Simulation summary

DFT-PBEsol gives a neutral native aluminum interstitial in CaPd4Al6 in P-6m2 (33-atom supercell, elemental reference states) a formation energy of 1.23 eV.
SOGGA predicts that aluminum-site mercury in Ni4Cu3Al in Pmm2 (1 out of 4) has a DOS within ~0.4 eV of EF of 0.859 states/eV per atom.
DFT-HSE06 gives silicon-site arsenic in CaCo2SiGe in I4mm (1 out of 5) a DOS within ~0.4 eV of EF of 0.244 states/eV per atom.
vdW-DF gives TlNO2 (thallous nitrite) in P3121 a V/N of 18.7 Å3/atom.
DFT-HSE06 gives aluminum-site rhenium in A15 triniobium aluminide in Pm-3n (1 out of 8) a DOS within ~0.4 eV of EF of 0.886 states/eV per atom.
DFT-r2SCAN gives aluminum-site zinc (next to 6 Al, 4 Co, 3 Ir and 1 Ni) in IrCo2NiAl4 in R-3m (1 out of 16) (remark: doubtful: it includes the strain energy of another functional's geometry) a substitution energy of 1.40 eV.
DFT-PBEsol gives MnSi2 (manganese disilicide) in I4/mmm a V/N of 11.5 Å3/atom.
DFT-r2SCAN gives the MgMnP (100) surface in P4/nmm (5.6-Å-thick slab) a WF of 4.23 eV.
PET-OMat-S (machine-learned potential) gives SrPb4Se4S in Immm a vt (polycrystal) of 1.841 km s⁻¹ and a Debye temperature from elastic wave velocities of 197.1 K.
DFT (LDA) gives a neutral Al vacancy (site 3 of 3) in InAl3AsSb3 in P1 (32-atom cell) a computed maximum gap around the Fermi energy of 0.419 eV and a computed energy of the lowest unoccupied state relative to the highest occupied state of 0.000 eV.
DFT-HSE06 predicts that a neutral Mg-on-Ca antisite (4-fold site) in Ca4MgAg in P4/mmm (24-atom cell, from the pure elements) (remark: doubtful: it includes the strain energy of another functional's geometry) has a formation energy of 0.11 eV.
DFT-r2SCAN gives V3FeMn2Ge2N2 in Fmm2 (remark: doubtful: it includes the strain energy of another functional's geometry) an enthalpy of formation of -0.46 eV/atom.
DFT-PBEsol gives WAl2 in Fmmm a V/N of 15.1 Å3/atom.
DFT-HSE06 predicts that a neutral tin-on-yttrium antisite defect in Y4Sn3 in I-43d (28-atom supercell) has a DOS within ~0.4 eV of EF of 0.279 states/eV per atom.
DFT-r2SCAN predicts that Sc6Sb5Te in C2/m has a shortest interatomic distance d_min of 2.895 angstrom.
r2SCAN+rVV10 gives a neutral zinc-on-copper antisite defect in Sr2CuZn2Sb3 in P63/mmc (48-atom supercell) (remark: doubtful: the moment doesn't fit the electron count, so bands are partly filled on this k-mesh) a net spin magnetisation per cell of 0.556 Bohr magnetons and a largest single-site spin moment (m_max) of 0.062 Bohr magnetons.
HISS predicts that the (100) surface of BaPdO3 in C2/m (19.5 Å film) has a computed min. direct gap of 4.196 eV.
DFT-HSE06 gives MoIr4Cu3Al4 in C2 a DOS within ~0.4 eV of EF of 0.341 states/eV per atom.
PBEsol+D3(BJ) predicts that SrSbO3 in R3 has a me* of 1.12 m_e.
MS-B86bl gives the SrIrZn2 (11-20) surface in R-3m (6.4-Å-thick slab) (remark: doubtful: the cell's symmetry or starting geometry may have kept it from a lower structure) a WF of 3.42 eV.
DFT-PBEsol predicts that a (11-20) thin film of Co2Ni7 (approximately 8 Å thick, {211} in cubic notation, with iron replacing the outermost nickel) has a magnetization M of 1.25 Bohr magnetons per atom.
r2SCAN+D3(BJ)-ATM gives a neutral C vacancy (site 2 of 3) in Ti4VAl2C3 in R3m (40-atom cell) a DOS within ~0.4 eV of EF of 0.430 states/eV per atom.
DFT-r2SCAN gives a 2D sheet of NbW3S8 in Pm (2-layer) a computed E_gap of 0.00 eV.
optPBE-vdW predicts that a neutral copper-on-rhodium antisite defect in Rh2Cu in P-3m1 (27-atom supercell) has a DOS within ~0.4 eV of EF of 1.204 states/eV per atom.
DFT-PBEsol gives Li2CaAg2As2 in R-3m an enthalpy of formation of -0.63 eV/atom.
DFT-r2SCAN predicts that phosphorus-site silicon (next to 3 Nb and 3 Ta) in Ta2Nb4As3P3 in C2 (1 out of 9) has a computed energy of the lowest unoccupied state relative to the highest occupied state of 0.000 eV.
DFT-HSE06 predicts that Ag2Cd3HgAl2S8 in Pm has a mean Cd–neighbor distance (4 nearest neighbors) of 2.528 angstrom and a mean Hg–neighbor distance (4 nearest neighbors) of 2.632 angstrom.
rVV10 predicts that a sheet of SbSeCl in R-3m (2 layers) has a hole conductivity effective mass (directional harmonic mean) of 1.048 m_e.
v2-sregTM predicts that CoPtPdNi in I-4m2 has a DOS within ~0.4 eV of EF of 1.059 states/eV per atom, a near-EF spin polarization of -53.54 % and a largest single-site spin moment (m_max) of 1.959 Bohr magnetons.
DFT-PBEsol predicts that palladium-site cadmium (5-fold site) in La2Pd3TiGe4 in C222 (1 out of 9) has a DOS within ~0.4 eV of EF of 0.480 states/eV per atom.
r2SCAN+D3(BJ) predicts that a 2D sheet of ScTeSe4 in C2/m (2-layer) has a WF of 6.06 eV.
HISS gives the YbMn2Ge2 (100) surface in I4/mmm (3.9-Å-thick slab) (remark: doubtful) a WF of 4.14 eV.